Crystal, Symmetry, Case, Theory, Remark, Result
GaB2NAs2, P3m1, "neutral B vacancy (next to 1 N), 54-atom cell", GGA-PBEsol, -, computed electronic gap between occupied and empty levels 0.000 eV
Mn2CoAl, F-43m, "Au substituting for Al, 25% Au", r2SCAN+rVV10, -, computed electronic gap between occupied and empty levels 0.000 eV
Sn3Si11, "I-4m2, #119", "neutral Si vacancy defect (site 6 of 6), periodic cell with 28 atoms", GGA-PBEsol, -, computed electronic gap between occupied and empty levels 0.000 eV
BaAl, "R-3m, #166", "substitutional Si impurity at the Al site, 1/14 substitution", HSE, doubtful, computed electronic gap between occupied and empty levels 0.000 eV
trirutile Ta2VO6, -, "substitutional Ni impurity at the vanadium site, 1/4 substitution", GGA-PBEsol, "not the ground state; doubtful: the moment doesn't fit the electron count, so bands are partly filled on this k-mesh", computed electronic gap between occupied and empty levels 0.000 eV
Sc4Rh5In, "P4/mmm, #123", "neutral Sc-on-Rh antisite defect (next to 8 Sc), periodic cell with 40 atoms", HSE, -, computed electronic gap between occupied and empty levels 0.000 eV
wurtzite indium antimonide, "P63mc, #186", "substitutional Cd impurity at the In site, 6.25% Cd doping", GGA-PBEsol, -, computed electronic gap between occupied and empty levels 0.000 eV
Ti3InN, "R-3m, #166", "substitutional Se impurity at the N site, 1/7 substitution", GGA-PBEsol, "doubtful: the moment doesn't fit the electron count, so bands are partly filled on this k-mesh", computed electronic gap between occupied and empty levels 0.000 eV
Sn3Ge8Si, P3m1, "Ga substituting for Si, 1 in 4", PBEsol+D3(BJ), -, computed electronic gap between occupied and empty levels 0.000 eV
ordered GaAs0.8Sb0.2, "I-4m2, #119", "neutral Sb-on-Ga antisite defect (site 2 of 3), periodic cell with 30 atoms", DFT-LDA, -, computed electronic gap between occupied and empty levels 0.000 eV
LaPd3S4, "Pm-3n, #223", "neutral interstitial B atom, periodic cell with 32 atoms", HSE, -, computed electronic gap between occupied and empty levels 0.000 eV
BaGd2O4, "Fd-3m, #227", "neutral native Ba interstitial, periodic cell with 28 atoms", TASK, -, computed electronic gap between occupied and empty levels 0.000 eV
Al2B6N5P3, P3m1, "S substituting for P (site 1 of 3), 16.7% S", GGA-PBEsol, -, computed electronic gap between occupied and empty levels 0.000 eV
ordered Cd0.5Hg0.25Zn0.25Se, "Amm2, #38", "neutral Cd vacancy defect, periodic cell with 32 atoms", HSE, -, computed electronic gap between occupied and empty levels 0.000 eV
stannite-type Cu2HgSnTe4, -, "substitutional Br impurity at the Te site, 1/16 substitution", HSE, -, computed electronic gap between occupied and empty levels 0.000 eV
Ba2TiSnO6, "Fm-3m, #225", "substitutional vanadium impurity at the Sn site, 1/4 substitution", DD-r2SCANH, -, computed electronic gap between occupied and empty levels 3.169 eV; net spin magnetisation per cell 1 μ_B; maximum local spin moment 0.963 μ_B
ordered In0.625Ga0.375As0.5Sb0.5, "P1, #1", "neutral As vacancy defect (site 3 of 4), periodic cell with 32 atoms", HSE, -, computed electronic gap between occupied and empty levels 0.000 eV
K2P3, Fddd, "neutral P vacancy (site 1 of 2), 40-atom cell", HSE, -, computed electronic gap between occupied and empty levels 0.863 eV; net spin magnetisation per cell 1 μ_B; maximum local spin moment 0.138 μ_B
AgZn2AlO4, "I-42m, #121", -, DFT-LDA, -, computed electronic gap between occupied and empty levels 0.196 eV
Sb2SeTe2, "P-1, #2", "substitutional P impurity at the Se site (3-fold site), 1/6 substitution", HSE06+D3(BJ), -, computed electronic gap between occupied and empty levels 0.000 eV
chalcopyrite copper aluminum disulfide, "I-42d, #122", "substitutional W impurity at the Al site, 1/8 substitution", HSE, -, computed electronic gap between occupied and empty levels 1.116 eV; net spin magnetisation per cell 1 μ_B; maximum local spin moment 0.598 μ_B
Ge2Si, "Pmm2, #25", "neutral Ge vacancy defect (site 5 of 8), periodic cell with 48 atoms", HSE, -, computed electronic gap between occupied and empty levels 0.000 eV
ordered PbSe0.5Te0.5, "Pmm2, #25", "neutral Te vacancy defect, periodic cell with 32 atoms", GGA-PBEsol, -, computed electronic gap between occupied and empty levels 0.000 eV
CdHg4Se3Te2, C2, -, HSE, -, computed electronic gap between occupied and empty levels 0.036 eV